DFT results

r2SCAN run on MoSi2 (moly disilicide) (I4/mmm), Bi atom occupying a Mo lattice site (remark: not checked against measurements; may not be converged with the cell's size) finished: solution energy of Bi relative to bulk Bi and bulk Mo = 8.61 eV
r2SCAN+rVV10 run on GeSe in non-crystalline form, reaction Ge-Ge + H2O → Ge-OH + H-Ge of one molecule with one Ge-Ge bond, one scissile bond of 2.65 Å chosen for a low-energy transition state, 2 Se and 2 Ge around the attacked Ge, 2 Se and 2 Ge around the leaving Ge at 99°, 108° and 140° to the scissile bond (remark: this method missed its lab check on reaction energies; a learned potential made the glass) finished: ΔG of reaction at 25 °C, 1 bar per gas = 1.01 eV, ΔG of reaction at 400 °C, 1 bar per gas = 1.60 eV, ΔG of reaction at 900 °C, 1 bar per gas = 2.32 eV
LDA run on Lu-substituted polar orthorhombic Hf0.5Zr0.5O2 with Lu on 6.25% of cation sites and 1.56% of the O sites vacant to compensate it, (111) thin film, in-plane biaxial strain -2%, one Hf15Zr15Lu2O63 quasirandom supercell, homogeneous ferroelectric switching along the Pbcm path in which O²⁻ penetrates the cation planes (remark: not checked against measurements) finished: ferroelectric switching barrier = 132.2 meV per formula unit, ΔE(reversed − initial), same dopant site occupancy = 9.2 meV per formula unit, spontaneous polarisation along c, taken as half the switched charge = 65.6 μC cm⁻²
r2SCAN with a full core hole run on a-In–Ga–Zn–O with cation ratio In:Ga:Zn = 3:1:1, O atom (neighbours In at 2.13 Å (which has 5 O), In at 2.13 Å (6 O), In at 2.14 Å (6 O), In at 2.35 Å (5 O)), quenched structure 8, no defects, broadening of 1 eV, energy axis shifted so the ZnO peak matches experiment (remark: not checked against measurements; a learned potential made the glass) finished: absolute height of the 1st of 2 peaks in the oxygen K-edge absorption spectrum = 1.16 Mb, O K-edge absorption cross section at the 2nd of 2 peaks = 0.85 Mb
HSE06 run on zinc-blende gallium monoarsenide, Au atom occupying a Ga lattice site, charge +1, spin 3/2, about C3v symmetry, nucleus: Ga with 4 As at 2.45 to 2.46 Å, 4.03 Å from the atom with the most spin, mean of 6 alike (remark: the ground state is unsure) finished: integrated spin magnetization in the atom's Voronoi volume = 0.016 electrons, s contribution to the site's PAW-sphere spin magnetisation = -0.002 electrons, p-orbital spin population in the atom's PAW sphere = 0.009 electrons, integrated d spin density inside the atomic PAW sphere = 0.009 electrons
detailed balance with unit sticking on r2SCAN+rVV10//rev-vdW-DF2 run on Ir(EtCp)(cod) adsorbed on Ir(100), cod: 1,5-cyclooctadiene (remark: the same calculation in rev-vdW-DF2 missed its lab check on binding energies) finished: log10 k_des (s⁻¹) at 200 °C = -5.4, log10 k_des (s⁻¹) at 300 °C = -1.3, log10 k_des (s⁻¹) at 400 °C = 1.6
HSE06 (partly with r2SCAN force constants) + T-matrix and Boltzmann transport run on sapphire (aluminum(III) oxide), S atom occupying an O lattice site, q = +4, S relaxed into a vacancy–S_i-like complex, phonon–electron scattering omitted, n_def = 1 × 10^20 cm^-3, directional avg. (remark: the same calculation in r2SCAN missed its lab check on dopants that give free carriers) finished: LTC at 300 K with the defect modelled solely by its mass difference ΔM = 36.3 W/m-K
r2SCAN run on a-In–Ga–Zn–O with cation ratio In:Ga:Zn = 2:1:2, In atom (bonded to 5 O; 3.20 Å from the defect) at interstitial H (charge -1; as H on metal; nearest metals In at 1.8 Å, In at 2.0 Å, Zn at 2.4 Å, Zn at 2.7 Å and In at 3.2 Å) (remark: not checked against measurements; a learned potential made the glass; usually not the lowest form at this charge; without the cell's charged background, about 0.2 eV higher per unit of positive charge; with the core hole its sign may differ) finished: initial-state indium 1s core-electron binding energy minus its mean value in the film without defects = 0.10 eV, ΔE_B(In 1s, initial state) with respect to the same site in the defect-free cell = -0.17 eV
transition-state theory on PBEsol with r2SCAN+rVV10's prefactor run on a single W adatom on Mo(110) with Zr in a quarter of its top layer (remark: not checked against measurements; the added element's arrangement is assumed) finished: hopping rate per path in the easiest direction at 25 °C = 5.2e-24 s⁻¹, hopping rate per path in the easiest direction at 100 °C = 7.9e-17 s⁻¹, hopping rate per path in the easiest direction at 250 °C = 1.2e-08 s⁻¹, hopping rate per path in the easiest direction at 400 °C = 0.00042 s⁻¹
r2SCAN+rVV10 run on bare Rh(111) surface, band of the umbrella of CH3 bonded to C (2 modes per cell) at the reacting site after the step ZnEt2 → ZnEt* + Et*, simulation cell of 1.0 nm² (remark: such values missed their lab check in r2SCAN+rVV10; the product may have lower forms) finished: ν̃_harm of the band's lowest-wavenumber component = 1363 cm-1, maximum harmonic wavenumber among the band's modes = 1389 cm-1
HSE06 run on O vacancy near the interface of nitrided SiO2 on Si0.75Ge0.25(110) strained to Si, 3.4 Å deep in the a-SiO2 layer measured from interface 1, bonded to 2 Si (remark: one site in one model) finished: total spin magnetization in charge state +1 = 1 Bohr magnetons, minimum silicon–silicon separation across the vacancy in the +1 charge state = 3.81 Å, Hirshfeld spin population of the most spin-polarized atom, Si, charge state +1 = 0.62 Bohr magnetons
r2SCAN+rVV10 run on Be/Ti co-substituted GaN in the layered hexagonal phase, kept flat, with cation-site fractions of 8.33% and 8.33%, respectively, zero stress, one Ga40Be4Ti4N48 special quasirandom structure (SQS) finished: effective coordination number of Ga = 3.5, mean bond length of gallium atoms = 1.936 Å, effective coordination number of Be = 3.0, mean bond length of beryllium atoms = 1.740 Å, effective coordination number of Ti = 4.0, mean bond length of titanium atoms = 1.937 Å
HSE06 on r2SCAN geometries run on a-In–Ga–Zn–O with cation ratio In:Ga:Zn = 10:1:1, O atom (bonded to 3 In and 1 Ga; 3.78 Å from the defect) at interstitial H (charge -1; as a hydroxyl; nearest metals Zn at 2.5 Å, In at 2.6 Å, In at 2.8 Å, In at 2.9 Å and In at 3.3 Å) (remark: such values missed their lab check; a learned potential made the glass; it may ionize in a larger cell; metals trap two of the electrons, and in HSE06 such forms are almost never as stable as charge +1) finished: nuclear quadrupole coupling constant C_Q of ¹⁷O = -3.55 MHz
PBEsol ΔSCF on r2SCAN+rVV10 geometries run on wurtzite ZnO(10-10) fluorinated to 11.9 F/nm², O atom (bonded to H and C, and to Zn of the surface; donating an H bond to O) of intact adsorbed MeOH, surface coverage 0.75 nm⁻² (remark: not checked against measurements; the surface is metastable, as it has a lower form) finished: shift in oxygen 1s binding energy from that of oxygen bonded to hydrogen and carbon in methanol vapour = -0.22 eV
RPBE + harmonic transition-state theory on rescaled rev-vdW-DF2 geometries and vibrations run on outward diffusion of H at the Ru(10-10) surface, the most weakly bound atom of an adsorbed layer of 10.1 H atoms/nm² (7 per cell), with the others left on the surface, from its most stable site up to 2.15 Å deep to that on the surface, no tunneling (remark: not checked against measurements) finished: decimal logarithm of the rate constant k in reciprocal seconds at 200 °C = 11.1, decimal logarithm of the rate constant k in reciprocal seconds at 300 °C = 11.4, decimal logarithm of the rate constant k in reciprocal seconds at 400 °C = 11.7
ωB97M-V/SMD//B3LYP-D4 with 12 explicit outer waters run on aqueous [Zr(C2H3O2)2(H2O)4]²⁺ ion, dodecahedral, singlet, ligand bound by 4 carboxyl O; ligand, in any protonation state: acetate finished: total charge on the outer waters from IAO population analysis = 0.64 e
r2SCAN run on an extra Be atom in amorphous W36Si14N50, relaxed from the largest voids, mean over sites (remark: a learned potential made the glass) finished: magnetic moment of Be at the saddle point of the lowest-barrier hop = 0 Bohr magnetons, NN distance of Be (saddle point, lowest-barrier hop) = 1.60 Å
r2SCAN-D4//ωB97X-D3(BJ) run on gas-phase abstraction Ir(EtCp)(CO)2 + O → Ir(cyclo[C(CH2CH2)CHCHCHCH])(CO)2 + OH (remark: the same calculation in ωB97M-V missed its lab check on activation energies; the saddle lies below the separated products) finished: H(TS) − H(separated reactants) at 298 K on the triplet (S = 1) surface = -67.1 kJ/mol
r2SCAN+rVV10 run on Li/Si co-substituted GaN in the layered hexagonal phase, kept flat, with cation-site fractions of 2.08% and 4.17%, respectively, zero stress, one Ga45Si2LiN48 special quasirandom structure (SQS) finished: V/N_cation = 21.94 Å3, axial ratio = 1.421
TASK on r2SCAN geometries run on InN (P63mc) with S on 1.39% of the N sites (4.5×10²⁰ cm⁻³), periodic array of neutral dopants, at the undoped r2SCAN lattice, no spin-orbit coupling (remark: not checked against measurements) finished: Fermi level relative to the conduction band minimum in the rigid-band model of the undoped host with the same number of electrons = 1.173 eV, D(E_F) for rigid bands of the pure host at matched electron density = 9.7e+20 per eV per cm³
HSE06 run on monoclinic HfO2 (P21/c), Sr on Hf's site next to Ti on Hf's site, in its lowest form at each charge (remark: the pair may not be bound; the supercell may bias an open shell's anisotropy; not checked against measurements) finished: minimum principal component of the elastic dipole tensor, charge state -3, Fermi level at the valence band maximum (positive for expansion) = 11.8 eV, P_2 (principal elastic dipole components ordered P_1 ≤ P_2 ≤ P_3, positive = expansive), q = -3, E_F = E_VBM = 13.8 eV, maximum principal elastic dipole, charge -3, E_F − E_VBM = 0 (positive for expansion) = 32.1 eV
r2SCAN run on interstitial H near the interface of SiO2 on the polar faces of GaN, 1.8 Å into the amorphous SiO2 from interface 1, the Ga face, (0001), of GaN against SiO2, bonded to 1 O at charge +1, bonded to 1 Si at charge -1 (remark: one site in one model; includes a wider rearrangement of the stack; the H stays a proton, with its electrons on the stack's own atoms; its depth differs with its charge; the same calculation in HSE06 missed its lab check) finished: effective U for charge state 0 = -1.64 eV
r2SCAN-D4//ωB97X-D3(BJ) run on the product complex of the gas-phase ligand exchange Mo(CH2CHCH2)4 + AlH3 → MoH(CH2CHCH2)3 + AlH2(CH2CHCH2), singlet (remark: not checked against measurements) finished: ΔH(298 K) relative to separated reactants = -144.8 kJ/mol
HSE06 run on rutile GeO2 (P42/mnm), Ga on Ge's site, charge 0, spin 1/2, about Cs symmetry, nucleus: O with 3 Ge at 1.87 to 1.93 Å, 2.6 Å from the atom with the most spin, mean of 2 alike finished: isotropic ¹⁷O hyperfine constant A_iso = -2.33 MHz, ¹⁷O anisotropic HFCC A_aniso (A∥ = A_iso + 2A_aniso) = -5.05 MHz, ¹⁷O quadrupole coupling constant = 7.51 MHz, η = 0.05, integrated spin magnetization in the atom's Voronoi volume = 0.024 electrons, s contribution to the site's PAW-sphere spin magnetisation = 0.001 electrons